Computed values

InScAl2N4 in I-4m2 / HSE06 (remark: doubtful) / mh* (harmonic average over directions) 0.556 m₀
C6H14N4O4Se2 in P-1 / r²SCAN+D3(BJ) (remark: doubtful) / mh* (harmonic average over directions) 1.936 m₀
Li2BeSiTe4 in P1, +3% equibiaxial strain in (001) / PBEsol (remark: doubtful) / mh* (harmonic average over directions) 0.625 m₀
Ba2BiTaO6 in C2/m / SCAN (remark: doubtful) / mh* (harmonic average over directions) 0.393 m₀
Mo2O2ICl7 in P1, -1.5% biaxial strain in the (100) plane / r²SCAN+rVV10 (remark: doubtful) / mh* (harmonic average over directions) 2.510 m₀
gallium(II) sulfide in R-3m, +2.4% [11-20] uniaxial strain, lateral dimensions fixed / rev-vdW-DF2 / mh* (harmonic average over directions) 0.359 m₀ / elastic strain energy 3.583 meV per atom / axial stress under uniaxial loading (tensile positive) 2.351 GPa
PAt3 in R-3 / LDA / mh* (harmonic average over directions) 0.645 m₀
Mg2Hg3ZnS6 in P3m1 / TASK / mh* (harmonic average over directions) 0.493 m₀
α-calcium fluoride, +1% [111] uniaxial strain, lateral dimensions fixed / WC / mh* (harmonic average over directions) 1.973 m₀
GeC2O4 in C2/c / LDA / mh* (harmonic average over directions) 1.627 m₀
Zn4SeTe2S in Cm, uniaxial [001] strain of +0.8% / PBEsol / mh* (harmonic average over directions) 0.246 m₀ / elastic strain energy 0.298 meV per atom / axial stress under uniaxial loading (tensile positive) 0.570 GPa
CaSiCl6 in Fm-3m / HSE06 (remark: doubtful) / mh* (harmonic average over directions) 1.702 m₀
C6H10N4O in P-1, at 1 gigapascals / r²SCAN+D3(BJ) (remark: doubtful) / mh* (harmonic average over directions) 4.273 m₀
methane in I-43m, at 1 gigapascals / rVV10 (remark: doubtful) / mh* (harmonic average over directions) 1.591 m₀
KAuCdS2 in P2/c, uniaxial [100] strain of -0.5% / vdW-DF / mh* (harmonic average over directions) 0.962 m₀
Mg5TeSe4 in Immm, -1% equibiaxial strain in (100) / mTASK (remark: doubtful) / mh* (harmonic average over directions) 0.480 m₀
BaPbTiSe4 in P21/m / r2SCAN (remark: doubtful) / mh* (harmonic average over directions) 1.169 m₀
C3H3IN2O3 in P21/m / r²SCAN+D3(BJ) (remark: doubtful) / mh* (harmonic average over directions) 2.094 m₀
SeOI2 in P21/m, in the unit cell of SOI2 / r²SCAN+D3(BJ) / mh* (harmonic average over directions) 1.628 m₀ / Voigt–Reuss–Hill shear modulus 8.83 GPa / Young's modulus (Voigt–Reuss–Hill average) 21.28 GPa / Poisson's ratio from the Hill-averaged bulk and shear moduli 0.206
In4AlP4As in R3m, -1% equibiaxial strain in (11-20) / PBEsol / mh* (harmonic average over directions) 0.148 m₀ / elastic strain energy 2.082 meV per atom / average in-plane normal stress (+ tensile, − compressive) -1.329 GPa
H2Ca2O3 in P-3m1, +1.6% [11-20] uniaxial strain, lateral dimensions fixed / HSE06 (remark: doubtful) / mh* (harmonic average over directions) 1.592 m₀
CdAlPS in R3m / PBEsol / mh* (harmonic average over directions) 0.334 m₀ / Voigt–Reuss–Hill shear modulus 30.63 GPa / Young's modulus (Voigt–Reuss–Hill average) 80.76 GPa / c11 118.2 GPa / c12 50.39 GPa
Pb2Mg5S4Se3 in R3m, in the unit cell of Hg2Mg5S4Se3 / PBEsol / mh* (harmonic average over directions) 1.390 m₀
MgZn2WN4 in I-42m / r2SCAN (remark: doubtful) / mh* (harmonic average over directions) 0.877 m₀
C10H18Br2N4S2Sn in P-1, uniaxial [010] strain of +1.2% / rVV10 (remark: doubtful: the cells may differ in a second way, such as a distortion that only some of them made, so their differences needn't come from the stated change) / mh* (harmonic average over directions) 4.542 m₀ / elastic strain energy -0.366 meV per atom
Mg2SnBeSe4 in C2/m / r2SCAN / mh* (harmonic average over directions) 0.439 m₀
Rb4BeAsP in R3m / rSCAN / mh* (harmonic average over directions) 1.926 m₀
AgRbLi2Te2 in P4mm / r2SCAN (remark: doubtful: the gap is so narrow that the bands may be inverted) / mh* (harmonic average over directions) 0.373 m₀
LiYTi2O6 in R3, +1% uniaxial strain along [11-20], other dimensions held / PBEsol (remark: doubtful) / mh* (harmonic average over directions) 7.236 m₀
Ca2ZnO3 in Immm / TM (remark: doubtful) / mh* (harmonic average over directions) 1.422 m₀
TiSiC2 in P63mc / PBEsol (remark: doubtful) / mh* (harmonic average over directions) 1.561 m₀
Sn5Ge3O8 in P4mm / rev-vdW-DF2 / mh* (harmonic average over directions) 2.362 m₀